DFT results

* inverse spinel zinc orthostannate (Imma): r2SCAN net spin moment 0.00 μB/atom
* orthorhombic calcium zirconate (Pnma): HSE06 net spin moment 0.00 μB/atom
* orthorhombic Y₅Sb₄Te (Immm): r2SCAN net spin moment 0.00 μB/atom
* triclinic Ag₈Ga₇SbSe₈S₈ (P1): r2SCANh net spin moment 0.00 μB/atom
* Ru2VIn (Fm-3m): HSE06 net spin moment 0.00 μB/atom
* trigonal MgNb₂Ru₃ (P3̄m1): r2SCAN net spin moment 0.00 μB/atom
* monoclinic CrSbSe₄ (C2/m): r2SCAN+rVV10 (remark: the magnetic order is undecided) net spin moment 0.00 μB/atom
* triclinic Cs₈K₈Pb₁₅TcCl₄₈ (P1): r2SCAN+rVV10 (remark: the magnetic order is undecided) net spin moment 0.06 μB/atom